Calculated properties

formula & case & theory & remark & result \\
\hline
In_Si near the Si$_{4}$O$_{5}$N$_{2}$/Si(001) interface & distance from interface 1 into the Si: 3.4 Å & HSE06 hybrid DFT & one site in one model; shallow levels aren't counted & most stable defect charge state with the Fermi energy at the top of the silicon valence band 0.00 e; stable defect charge at the n-type limit of the Si gap (E$_{F}$ = E$_{CBM}$) -1 e \\
quartz-type germanium oxide & Y replacing Ge, charge 0, spin 1/2, about C1 symmetry, nucleus: Ge with 4 O at 1.74 Å, 3.69 Å from the atom with the most spin & DD-PBE0 on HSE06 geometries & a lower, rearranged state exists; the isotropic part lacks core polarization & isotropic ⁷³Ge hyperfine constant 0.51 MHz; ⁷³Ge anisotropic hf coupling A$_{aniso}$ (A∥ = A$_{iso}$ + 2A_aniso) -0.05 MHz \\